Computed values

formula	space group	system	method	remark	net spin moment of the cell [μB]	largest spin moment on one atom [μB]
Y$_{2}$Sc$_{2}$In$_{3}$N$_{7}$	R3m	neutral missing In atom (site 1 of 3), supercell of 42 atoms	r2SCAN+rVV10	doubtful: the moment doesn't fit the electron count, so bands are partly filled on this k-mesh	1.956	0.368